DFT results

With r2SCAN+rVV10, we obtain for a shorted capacitor of polar (Pca21) HfO2 (001) between Zr-ended ZrN(111) electrodes (8 cation planes thick, rock-salt ZrN strained to fit the film, abrupt single-domain model, polarization counted from cubic fluorite, at the interface that the polarization points away from) (remark: not checked against measurements; the electrode is strained by up to 6.9%) a number of contacts per unit area between film O and electrode Zr atoms of 22.9 per nm², a shortest contact distance between film O and electrode Zr atoms of 2.20 angstrom, a mean interfacial bond length between film O and electrode Zr of 2.30 angstrom, a number of contacts per unit area between film Hf and electrode Zr atoms of 26.7 per nm², a shortest contact distance between film Hf and electrode Zr atoms of 3.12 angstrom and a mean interfacial bond length between film Hf and electrode Zr of 3.59 angstrom.